Calculated properties

Crystal  Symmetry  System  Theory  Remark  Result
low quartz (silicon dioxide)  -  (H_i + Mg_Si) complex, net magnetization 0 μB (q = +1), 1 μB (q = 0), metastable geometry for q = +1  HISS  it has rearranged away from the named sites; a lower electronic state was found; one vibration describes it poorly; such values missed their lab check  Huang–Rhys factor for lattice relaxation after the charge-state change 0 → +1, evaluated in charge state +1 72; effective phonon frequency ħΩ for charge state +1 in the +1/0 configuration coordinate diagram 47 meV; Huang–Rhys factor for lattice relaxation after the charge-state change +1 → 0, evaluated in charge state 0 210; effective phonon frequency ħΩ for charge state 0 in the +1/0 configuration coordinate diagram 25 meV; 0 K emission peak width (FWHM) for capture of a CBM electron by the +1 charge state 0.94 eV
gas-phase reaction Mo(O)HCl2 → MoOCl + HCl  -  -  transition-state theory on ωB97M(2)//PBE0-D3(BJ)  not checked against measurements; the saddle lies below the separated products; the products need a change of spin  base-10 logarithm of the high-pressure limiting rate constant (in s⁻¹) at 200 °C -10.3; base-10 logarithm of the high-pressure limiting rate constant (in s⁻¹) at 300 °C -6.0; base-10 logarithm of the high-pressure limiting rate constant (in s⁻¹) at 400 °C -3.1
gas-phase reaction MoO2I2 → MoOI2 + O  -  -  a collision-limit estimate on ωB97M(2)//PBE0-D3(BJ)  not checked against measurements  maximum possible log10 k∞ at 200 °C, k∞ in s⁻¹ -48.6; maximum possible log10 k∞ at 300 °C, k∞ in s⁻¹ -37.0; maximum possible log10 k∞ at 400 °C, k∞ in s⁻¹ -28.9
hydroxylated m-HfO2(-111) slab with 2.3 singly coordinated and 2.3 bridge-bonded OH groups per nm² of surface  -  Hf atom (in C2H7HfO3; bonded to 3 O, and to 2 O of the surface) of the adsorbed product of the step O-Hf(OMe)3* + H2O → O-Hf(OH)(OMe)2* + MeOH (earlier: Hf(OMe)4 monomer binds at O-H and loses OMe as MeOH), at a coverage of 0.76/nm²  r2SCAN ΔSCF on r2SCAN+rVV10 geometries  not checked against measurements; the product may have lower forms; less sure for a transition metal in a compound  core-level Hf 4f7/2 binding-energy shift (relative to Hf bonded to 4 O in gaseous Hf(OMe)4) -0.05 eV; initial-state part of the Hf 4f7/2 shift (relative to Hf bonded to 4 O in gaseous Hf(OMe)4) 1.05 eV; final-state (screening) part of the Hf 4f7/2 shift (relative to Hf bonded to 4 O in gaseous Hf(OMe)4) -1.10 eV
clean NiSi(010) (Pnma setting, b the shortest axis)  -  surface Si atom (bonded to 4 Ni and Si, and to Br of the adsorbate; 0.1 Å above the adsorbate-free surface's top heavy atom) beside reacted HBr (split into Br (on Si) and H (on Si)), at a coverage of 0.89/nm²  r2SCAN ΔSCF on r2SCAN+rVV10 geometries  its lab check passed, but had no case like this; the thin slab distorts; the surface is metastable, as it has a lower form; other products may be lower  Si 2p3/2 BE (vs. E_F, one-point calibration to experiment) 99.76 eV; E_B(Si 2p3/2) − E_B(substrate Si 2p3/2) 0.19 eV; Si 2p3/2 initial-state shift vs. the substrate line 0.14 eV; final-state term of ΔE_B(Si 2p3/2) relative to the substrate peak 0.05 eV
adsorbate-free Ru (0001) facet  -  Zn atom (bonded to 3 Ru of the surface) of the adsorbed product of the step ZnEt* → Zn* + Et* (earlier: ZnEt2 dissociates at its bond to Et), at a coverage of 0.99/nm²  r2SCAN ΔSCF on r2SCAN+rVV10 geometries  not checked against measurements; the product may have lower forms  core-level Zn 2p3/2 binding-energy shift (relative to Zn bonded to 2 C in gaseous ZnEt2, after adding the adsorbate-free surface's work function) -2.18 eV; initial-state part of the Zn 2p3/2 shift (relative to Zn bonded to 2 C in gaseous ZnEt2, after adding the adsorbate-free surface's work function) 1.00 eV; final-state (screening) part of the Zn 2p3/2 shift (relative to Zn bonded to 2 C in gaseous ZnEt2, after adding the adsorbate-free surface's work function) -3.18 eV
CoF2⁺ + NH2 + 2e⁻ channel in electron ionization of gas-phase CoF2(NH2)  -  -  r2SCAN-D4//ωB97X-D3(BJ)  not checked against measurements  E_th (thermochemical, 0 K) 12.67 eV
gas-phase dissociative electron attachment e⁻ + EtCOOH → CH3CHC(O)OH + H⁻  -  parent molecule: propionic acid  PBE0-D3(BJ)//ωB97X-D3(BJ)  not checked against measurements  E_th (thermochemical, 0 K) 3.17 eV
amorphous In-Ga oxide (In:Ga = 1:2)  -  O atom (bonded to 1 In and 2 Ga; 3.68 Å from the defect) at interstitial H (charge -1; as a hydroxyl; nearest metals In at 2.6 Å, In at 2.8 Å, Ga at 2.9 Å, Ga at 3.0 Å and Ga at 3.4 Å)  LAK on r2SCAN geometries  such values missed their lab check; a learned potential made the glass; metals trap two of the electrons, and in HSE06 such forms are almost never as stable as charge +1  C_Q(¹⁷O) 4.28 MHz
aqueous-phase [Ti(OH)4(H2O)]−  -  trigonal bipyramidal, doublet  ωB97M-V/SMD//B3LYP-D4 with no outer waters  -  net atomic charge of titanium from intrinsic atomic orbitals 1.32 e; average IAO charge per hydroxide ligand -0.61 e; total IAO partial charge of the H₂O ligand 0.12 e; IAO charge on the most positive H 0.427 e; unpaired spin population on the Ti atom 0.97
HF(a) + O(a) → OH(a) + F(a) on Rh(211)  -  -  harmonic transition-state theory on rev-vdW-DF2  this method missed its lab check on barriers; a lower minimum lies just before the saddle  log10 of the site-normalized forward rate constant in s⁻¹ at unit coverages, 200 °C 12.4; log10 of the site-normalized forward rate constant in s⁻¹ at unit coverages, 300 °C 12.2; log10 of the site-normalized forward rate constant in s⁻¹ at unit coverages, 400 °C 12.0
gas-phase reaction AgCp + H2O → Ag(OH) + CpH  -  -  r2SCAN-D4//PBE0-D3(BJ)  not checked against measurements  298 K reaction enthalpy 70.7 kJ/mol
Hf3Te2  I4/mmm  r2SCAN lattice parameters and atomic positions  PBEsol  without dispersion, so weakly bound layers or chains may lie too far apart  (ρ₀λ)_a, constant mean free path 18.9 ×10⁻¹⁶ Ω m²; resistivity–mean free path product for transport along c, constant-λ approximation 220 ×10⁻¹⁶ Ω m²; ratio λ/⟨σ⟩ of mean free path to direction-averaged conductivity (constant λ) 27.2 ×10⁻¹⁶ Ω m²
P_Se point defect in suspended monolayer 1T-SnSe2  -  -  HSE06  one charge is never the lowest in HSE06 (negative U); such values missed their lab check  (-/0) CTL above the VBM 0.83 eV; (-/0) CTL below the CBM 0.70 eV; ε(0/-1) − E_vac -5.75 eV
adsorbate-free Mo (110) facet  -  C atom (bonded to H, N and 2 C; one of 2 alike) of intact adsorbed SiH3(NiPr2), at a coverage of 0.89/nm²  PBEsol ΔSCF on r2SCAN+rVV10 geometries  its lab check passed, but had no case like this; at best metastable, as a reacted form is lower  C 1s BE (vs. E_F, one-point calibration to experiment) 285.78 eV
aqueous [Cu(C3H6NO2)(H2O)]  -  distorted T-shaped, singlet, ligand bound by 1 amine N and 1 carboxyl O; ligand, in any protonation state: L-alaninate  B3LYP-D4/C-PCM with no outer waters  -  d(O–H) of the most positively charged hydrogen 0.972 angstrom; zero-point energy 319.8 kJ/mol; coordination number of copper 3